DFT results

According to HSE06, C on O's site in α-Al2O3 (space group R-3c) (charge -1, spin 1/2, about C2 symmetry, nucleus: O with 4 Al at 1.85 to 1.96 Å, 2.73 Å from the atom with the most spin, mean of 2 alike) has an isotropic hyperfine interaction with the oxygen-17 nucleus of -30.8 MHz, an anisotropic ¹⁷O hyperfine coupling constant b (A∥ = a + 2b) of -5.58 MHz, a ¹⁷O CQ of 2.32 MHz, an EFG asymmetry (Vxx − Vyy)/Vzz of 0.45, a local spin population from Voronoi analysis of 0.040 electrons and a s-projected spin magnetization within the atom's PAW sphere of 0.004 electrons.